Computed values

[r2SCAN+rVV10] Na3LaY2Se6 (space group C2/m): electron effective mass = 0.56 m_e
[r2SCAN+U shifted to the HSE06 gap] MgGe4V8O16F8 (space group P1): refractive index at long wavelengths = 1.98, electronic permittivity = 3.92, refractive index at 589 nm = 2.34, birefringence at long wavelengths = 0.325, birefringence at 589 nm = 1.101, onset of direct absorption at 1 per μm = 1.86 eV